First-principles data

According to PBE, HfS₂ [#137] has a ρ of 6.506 g/cc, a mean nearest-neighbor separation of 2.539 Å, an a-axis lattice constant of 4.389 Å, a lattice parameter c of 6.427 Å and a S-site bond length averaged over the 2 nearest neighbours of 2.539 Å. In the lab, HfS2 (hexagonal, P-3m1) shows a density of 6.03 g/cm³ (theoretical density).